{"compound": "Li3 P1 Se4", "space_group": "Pmn2_1", "method": "HSE06 hybrid DFT", "average volume per atom [Å³ per atom]": 23.2}
{"compound": "Au1 Ca2 Mg1", "space_group": "P4/mmm", "method": "DFT (PBEsol)", "elastic stiffness constant C13 [GPa]": 33.49, "elastic stiffness constant C33 [GPa]": 53.74, "elastic stiffness constant C44 [GPa]": 29.54, "Poisson's ratio (Hill)": 0.297, "longitudinal wave velocity of the polycrystalline aggregate [km s⁻¹]": 3.569, "isotropic aggregate VS [km s⁻¹]": 1.919}